MgCd3S2TeSe (Cm) by r²SCAN => static εr 9
HfNb2Se6 (P-31m) by HSE06+D3(BJ) => stiffness matrix element C33 80.28 GPa, stiffness matrix element C44 30.51 GPa, polycrystalline Poisson's ratio ν (Hill average) 0.186
AgAl3As2Te2 (P-4m2) by B3PW91 => calculated minimum direct energy gap 2.100 eV
Al5PAsSb3 (R3m) by HSE12+SOC => atomic volume 26 Å³ per atom